Q: What does HISS give for a substitutional Pt impurity at the Zr site ($\mathrm{Pt_{Zr}}$) in baddeleyite (ZrO$_{2}$) (spin state with total moment 0 μB for defect charge -2 and 1 μB for defect charge -3) (remark: one charge is never the lowest (negative U); the host also self-traps holes; such values missed their lab check)?
A: The emission linewidth at 0 K for hole capture by the -3 charge state is 0.68 eV.

Task: estimate the r²SCAN on r²SCAN+rVV10 geometries result for the adsorbed product of the step O-H* + O-Si(OEt)3* → (O)2Si(OEt)2* + EtOH (earlier: Si(OEt)4 binds at O-H and loses OEt as EtOH) on hydroxylated (0001) surface of α-Al$_{2}$O$_{3}$ with a bridging OH density of 15.3 nm⁻² (adsorption density 0.73 nm⁻²) (remark: the product may have lower forms).
Answer: vacuum level with the adsorbate relative to that of the adsorbate-free surface 0.07 eV

Q: What does HSE06 ΔSCF on r²SCAN+rVV10 geometries give for a Si atom (in C4H12NSi; bonded to 2 H and N, and to Si of the surface) of reacted SiH2(NEt2)2 (split into C4H12NSi (on Si) and C4H10N (on Si)) on bare Si(100) slab with p(2×2) dimer buckling (adsorption density 0.42 nm⁻²) (remark: not checked against measurements; other products may be lower)?
A: The ΔBE Si 2p3/2 vs. isolated SiH2(NEt2)2 molecule (Si bonded to 2 H and 2 N) is 0.04 eV.

Task: estimate the ωB97M-V//r²SCAN+rVV10 result for the reaction Ga* + 3 F* + SiI4(g) → GaF2I(g) + SiFI3(g) at the added Ga atom (originally bonded to 6 F) on (01$\bar{1}$2) GaF$_{3}$ with one additional GaF$_{3}$ unit (in-plane supercell area: 2.01 nm2) (remark: r2SCAN+rVV10 missed its lab check on which materials etch).
Answer: overall reaction energy, normalised to the number of atoms removed 1.58 eV

Task: estimate the ωB97M-V/SMD//B3LYP-D4 with no outer waters result for [RuBr(H$_{2}$O)$_{5}$]+ (solvent: water) (octahedrally coordinated, singlet spin state).
Answer: Ru–Br Wiberg bond index 0.48, lowest Ru–OH2 Wiberg bond index 0.25 and highest WBI among the Ru–H2O bonds 0.29

Q: What does r²SCAN ΔSCF on r²SCAN+rVV10 geometries give for a surface Ru atom (bonded to 9 Ru, and to O and C of the adsorbate; 1.2 Å below the adsorbate-free surface's top heavy atom; one of 3 alike) beside intact adsorbed Cr(CO)6 on O-precovered Ru(0001) (0.25 ML, hcp sites, 2×2) (adsorption density 0.99 nm⁻²) (remark: its lab check passed, but had no case like this; at best metastable, as a reacted form is lower)?
A: The BE(Ru 3d5/2) relative to the Fermi edge with single-line experimental calibration is 279.83 eV, the Ru 3d5/2 core-level shift with respect to the substrate line is -0.16 eV, the initial-state Ru 3d5/2 chemical shift referenced to the substrate signal is -0.15 eV and the final-state contribution to the Ru 3d5/2 core-level shift relative to the substrate peak is -0.01 eV.

Q: What does ωB97M-V/SMD//B3LYP-D4 give for the aqueous cleavage of the Si-Sb bond of SiF3-SbH2 (a cluster model of antimony-doped silicon) by HF (3 added explicit waters, c(etchant) = 1 mol/L, along the associative path) (remark: this method missed its lab check)?
A: The gas-phase electronic component of the free-energy barrier at 25 °C is 74.3 kJ mol⁻¹, the continuum solvation contribution to the Gibbs energy of activation at 25 °C is -61.8 kJ mol⁻¹, the contribution of the zero-point energy change to the free energy of activation at 25 °C is -2.2 kJ mol⁻¹, the ΔH$_{therm}$ contribution to ΔG‡(25 °C) is -0.2 kJ mol⁻¹ and the −TΔS contribution to ΔG‡ at 25 °C is 53.3 kJ mol⁻¹.

Task: estimate the r2SCAN result for Si substituting for Hf at the (100) twin boundary in monoclinic HfO$_{2}$ (replacing Hf 3.9 Å from the boundary plane, charge state of 0, 1.10 nm² of boundary per solute) (remark: not checked against measurements).
Answer: segregation energy from substitutional solution in the HfO$_{2}$ bulk (negative when the solute is bound) -0.05 eV

Q: What does rev-vdW-DF2 give for F on As's site in free-standing monolayer arsenene (buckled honeycomb) (remark: depends on the cell's size; the same atoms are lower as another defect; such values missed their lab check)?
A: The (1+/0) defect level above the top of the valence band is -0.35 eV, the (1+/0) defect level below the bottom of the conduction band is 1.91 eV and the ε(+1/0) vs. vacuum is -5.84 eV.

Q: What does harmonic transition-state theory on r²SCAN+rVV10//rev-vdW-DF2 give for the Si$_{2}$H$_{6}$* → 2 SiH$_{3}$* step on the Si-terminated NiSi$_{2}$(111) surface at a precoverage of 1.7 PF$_{3}$ per nm² (periodic surface cell of 1.15 square nanometres) (remark: the same calculation in rev-vdW-DF2 missed its lab check on clean surfaces' barriers; only an estimate, as no saddle converged)?
A: The log10 k$_{fwd}$ (s⁻¹) at 200 °C is 3.9, the log10 k$_{fwd}$ (s⁻¹) at 300 °C is 5.2, the log10 k$_{fwd}$ (s⁻¹) at 400 °C is 6.2 and the log10 γ (reaction probability per gas-phase collision with the surface, no blocking by the layer, 300 °C) is -6.7.

Task: estimate the r²SCAN+rVV10 result for the band of the symmetric Ti-O stretch of OH bonded to three Ti (mixed with the symmetric Ti-O stretch of O bonded to three Ti; the lower in wavenumber of 2 such; one mode per cell) on TiN(111) with a full layer of O on the sites of the next N layer and H on one O in three (slab model with a cell area of 0.9 nm²) (remark: such values missed their lab check in r2SCAN+rVV10; an idealized termination).
Answer: band position (harmonic approximation) 457 1/cm and harmonic frequency of the deuterated isotopologue (D replacing H) 449 1/cm

Q: What does r2SCAN give for Ga_Si near the SiO$_{2}$/Al$_{0.25}$Ga$_{0.75}$N polar-face interfaces (interface 1, a-SiO$_{2}$ on the metal face of Al$_{0.25}$Ga$_{0.75}$N(0001), 2.3 Å into the SiO$_{2}$, site coordinated by 4 O) (remark: one site in one model; includes a wider rearrangement of the stack; involves a charge at which the stack's own anions bond to each other; not converged with the cell's size; the same calculation in HSE06 missed its lab check)?
A: The defect effective U parameter centered on charge state 0 is -0.10 eV.

Task: estimate the RPBE//rev-vdW-DF2 result for SiCl$_{4}$* → SiCl$_{3}$* + Cl* on the Sc/Si-terminated ScSi(010) surface (lattice constants c < a < b) (remark: it probably has a faster way to split; no saddle, as the path falls straight to the products; a reactant or product has no intact minimum).
Answer: apparent barrier along the proposed path, referenced to the gas-phase reactant 0.09 eV

Task: estimate the DD-RSH-CAM result for Ir on Si's site in ZrSiO4 (I41/amd).
Answer: zero-phonon line (ZPL) for hole capture at q = -1 4.62 eV, reorganization energy for hole capture by the q = -1 defect 0.89 eV, average phonon energy for hole capture in charge state -1 86 meV, S (Huang–Rhys, lower bound) for h⁺ capture at q = -1 10.3, classical barrier for nonradiative hole capture in charge state -1 3.91 eV and peak photon energy emitted if hole capture by the -1 charge state is radiative 3.73 eV

Q: What does r²SCAN with semicore states give for a Zn atom (bonded to 4 O at 1.93 to 2.03 Å) (the higher in coupling of 2 such) in amorphous Ga-Zn oxide (Ga:Zn = 1:1) (defect-free, quenched sample 4) (remark: such values missed their lab check; a learned potential made the glass)?
A: The zinc-67 quadrupolar coupling C_Q is 17.1 MHz.

Task: estimate the G0W0@ωB97X-D3(BJ)//ωB97X-D3(BJ) result for gaseous InMeEt (name: ethyl(methyl)indium) (remark: not checked against measurements).
Answer: ionization energy of occupied level 13, counted from the highest, degenerate levels grouped 23.4 eV, ionization energy of occupied level 14, counted from the highest, degenerate levels grouped 23.8 eV and ionization energy of occupied level 15, counted from the highest, degenerate levels grouped 24.1 eV

Task: estimate the r2SCAN result for an O atom (bonded to 4 In; 3.40 Å from the defect) at an O vacancy holding one H (charge -1; as H on metal; the missing O was bonded to 3 In and 1 Zn; nearest metals In at 2.0 Å, In at 2.0 Å, Zn at 2.3 Å, In at 2.7 Å and Zn at 3.2 Å) in amorphous 4:2:3 indium-gallium-zinc oxide (remark: such values missed their lab check; a learned potential made the glass; it may ionize in a larger cell; metals trap two of the electrons, and in HSE06 such forms are almost never as stable as charge +1).
Answer: ¹⁷O C_Q 2.58 MHz and quadrupole asymmetry parameter η 0.67

Q: What does optB88-vdW//rev-vdW-DF2 give for atomic O overlayer on θ-CuAl$_{2}$(101), Al/Cu-terminated (periodic surface cell of 1.41 square nanometres) (remark: not checked against measurements; the surface itself rearranges; lies above a mixture of thinner and denser layers in rev-vdW-DF2)?
A: The E$_{f}$ per adsorbate at 6.4 nm⁻² (average, referenced to O$_{2}$(g)) is -4.24 eV, the E$_{f}$ per adsorbate at 8.5 nm⁻² (average, referenced to O$_{2}$(g)) is -4.41 eV and the E$_{f}$ per adsorbate at 10.7 nm⁻² (average, referenced to O$_{2}$(g)) is -4.42 eV.

Q: What does PBEsol give for beryllium-doped Hf$_{0.5}$Zr$_{0.5}$O$_{2}$, antipolar orthorhombic phase (Pbca), 3.12% of cation sites doped, 1.56% of oxygen sites vacant as compensation (polar-phase (001) in-plane lattice, ε$_{∥}$ = 0%, this phase in its lowest-energy epitaxial orientation, single quasirandom Zr$_{16}$Hf$_{15}$BeO$_{63}$ supercell) (remark: not checked against measurements)?
A: The calculated band-gap energy (counting any defect levels) is 3.9 eV.

Q: What does RPBE at r²SCAN's lattice give for a substitutional P impurity at the N site next to the Be interstitial ($\mathrm{P_{N}}$–$\mathrm{Be_{i}}$) in GaN (defect charge +2, Cs point symmetry)?
A: The interatomic distance d_Be–N from the defect Be, averaged over 3 adjacent N atoms is 1.713 Å.

Q: What does PBEsol on HSE06 geometries give for Li on Ga's site next to Ti on Ga's site in beta-Ga2O3 (C2/m) (charge +2, spin 3/2, on the Ga site with 4 O at a mean 1.84 Å and the Ga site with 6 O at a mean 2.00 Å, about Cs symmetry, nucleus: Ga with 6 O at 1.93 to 2.06 Å, 4.4 Å from the atom with the most spin, mean of 2 alike) (remark: the ground state is unsure)?
A: The atomic spin population (Voronoi partitioning) is -0.005 electrons.

Q: What does r²SCAN on HSE06 geometries give for C on O's site next to interstitial Na in alpha-quartz SiO2 (P3221) (charge 0, spin 1/2, about C1 symmetry, nucleus: Si with 3 O at 1.60 to 1.65 Å and 1 C at 1.85 Å, part of the defect, 1.85 Å from the atom with the most spin)?
A: The atomic spin population (Voronoi partitioning) is 0.011 electrons.

Task: estimate the r²SCAN + T-matrix and Boltzmann transport result for a substitutional Ti impurity at the Ga site ($\mathrm{Ti_{Ga}}$) in GaAs (1 × 10^20 defects per cm^3, each with charge -1 and 2 unpaired electrons, no phonon scattering by free carriers) (remark: this method missed its lab check on dopants that give free carriers; the defect's scattering is probably a little low; leaves out scattering by the defect's spin or reorientation).
Answer: ⟨τ$_{ph}$-def⁻¹⟩ at 0.5 THz (IFC perturbation only) 0.044 ns⁻¹, ⟨τ$_{ph}$-def⁻¹⟩ at 1 THz (IFC perturbation only) 0.88 ns⁻¹, ⟨τ$_{ph}$-def⁻¹⟩ at 1.5 THz (IFC perturbation only) 8.1 ns⁻¹, ⟨τ$_{ph}$-def⁻¹⟩ at 2 THz (IFC perturbation only) 47 ns⁻¹, ⟨τ$_{ph}$-def⁻¹⟩ at 3 THz (IFC perturbation only) 28 ns⁻¹ and ⟨τ$_{ph}$-def⁻¹⟩ at 4 THz (IFC perturbation only) 2.3 ns⁻¹

Q: What does r2SCAN give for an O atom (bonded to 2 In and 2 Zn; 2.54 Å from the defect) at an O vacancy with one H 3.4 Å away (charge -1; as H on metal; the missing O was bonded to 3 In and 1 Zn; the metals nearest to the vacant site are In at 1.7 Å, In at 2.0 Å, In at 2.4 Å, In at 2.5 Å and Zn at 3.7 Å) in amorphous In-Zn mixed oxide with a molar In-to-Zn ratio of 5:1 (remark: such values missed their lab check; a learned potential made the glass; the structure isn't a minimum in HSE06; it may ionize in a larger cell; metals trap two of the electrons, and in HSE06 such forms are almost never as stable as charge +1)?
A: The ¹⁷O C_Q is -1.81 MHz and the quadrupole asymmetry parameter η is 0.75.

Q: What does r²SCAN+rVV10//rev-vdW-DF2 give for Cu(111) with adsorbed cyclo-CCH(O)CHCHCH (remark: the same calculation in rev-vdW-DF2 missed its lab check)?
A: The formation energy taking H$_{2}$O(g), CH$_{4}$(g) and H$_{2}$(g) as reference states is 7.91 eV.

Q: What does r²SCAN on HSE06 geometries give for a substitutional Al impurity at the Si site next to a substitutional Ti impurity at the Hf site ($\mathrm{Al_{Si}}$–$\mathrm{Ti_{Hf}}$) in tetragonal HfSiO$_{4}$ (I4$_{1}$/amd, No. 141) (charge +1, spin 1, about C1 symmetry, nucleus: Al with 4 O at 1.69 to 1.80 Å, part of the defect, 1.8 Å from the atom with the most spin)?
A: The ²⁷Al quadrupolar coupling constant is -13.0 MHz and the atomic spin population (Voronoi partitioning) is -0.011 electrons.

Q: What does scalar-relativistic PBE0 give for a two-atom system of uncharged Ta and Pb in free space (lowest-energy state found, with respect to the isolated atoms) (remark: not checked against measurements; lacks spin-orbit coupling, which matters here)?
A: The two-body interaction energy at 2 Å separation is 3.469 eV, the two-body interaction energy at 2.2 Å separation is 0.041 eV and the two-body interaction energy at 2.4 Å separation is -1.508 eV.

Q: What does LAK on r²SCAN geometries give for an H atom (neighbours Zn at 1.60 Å (which has 3 O), Zn at 1.77 Å (4 O); nearest O at 2.74 and 2.78 Å) at interstitial H (charge -1; as H on metal; nearest metals Zn at 1.6 Å, Zn at 1.8 Å, In at 2.6 Å, Ga at 3.1 Å and Ga at 3.4 Å) in amorphous 2:3:1 indium-gallium-zinc oxide (remark: such values missed their lab check, which had only other elements; a learned potential made the glass; usually not the lowest form at this charge; includes a lasting rearrangement of the glass)?
A: The C_Q (e²qQ/h) of ²H is 0.055 MHz and the quadrupole asymmetry parameter η is 0.66.

Q: What does r2SCAN give for an In atom (bonded to 5 O and 1 H; to 6 O without the defect; 2.21 Å from the defect) at an O vacancy holding one H (charge +1; as H on metal; the missing O was bonded to 4 In; nearest metals In at 2.2 Å, In at 2.4 Å, In at 2.6 Å, In at 2.7 Å and Ga at 2.9 Å) in amorphous In-Ga oxide (In:Ga = 3:1) (remark: not checked against measurements; a learned potential made the glass; without the cell's charged background, about 0.2 eV higher per unit of positive charge; with the core hole its sign may differ)?
A: The initial-state ΔBE(In 1s) vs. the In mean in the defect-free film is 0.29 eV and the In 1s binding energy shift in the initial-state approximation, relative to the same atom without the defect is 0.32 eV.

Q: What does HSE06 give for substitutional C next to the H interstitial ($\mathrm{C_{Ge}}$–$\mathrm{H_{i}}$) in Ge (at the measured lattice, charge 0, spin 1/2, about C3v symmetry, nucleus: Ge with 4 Ge at 2.44 to 2.45 Å, 5.98 Å from the atom with the most spin, mean of 3 alike) (remark: the isotropic part lacks core polarization)?
A: The isotropic ⁷³Ge hyperfine constant is -10.9 MHz and the ⁷³Ge axial hyperfine parameter b (defined by A∥ = a + 2b) is -1.19 MHz.

Task: estimate the PBEsol on r²SCAN+rVV10 geometries result for a free-standing (101) film of 6 cation layers cut from tetragonal (P42/nmc) Hf0.5Zr0.5O2 (indexed on a 3.6 × 3.6 × 5.2 Å cell, Hf and Zr in alternate planes, with 2 H2O taken up on each face, doped with 2 Gd for Hf and 1 O vacancy per 45 Å² cell, dopants in the outermost cation layer at the face with the higher vacuum level before doping) (remark: the same calculation in r2SCAN+rVV10 missed its lab check).
Answer: dopant segregation energy relative to the middle of the slab (negative = favorable) -0.280 eV per Gd

Task: estimate the PBEsol (partly with r²SCAN force constants) + T-matrix and Boltzmann transport result for the Mg interstitial ($\mathrm{Mg_{i}}$) in cubic C (Fd$\bar{3}$m, No. 227) (q = -2, no scattering by free electrons or holes) (remark: the same calculation in r2SCAN missed its lab check on dopants that give free carriers; rough, as it's largely extrapolated to long waves; from a small supercell, whose images affect the defect strongly).
Answer: lattice part of the thermal conductivity at room temperature with 1 × 10²¹ defects per cm³ 154 W m⁻¹ K⁻¹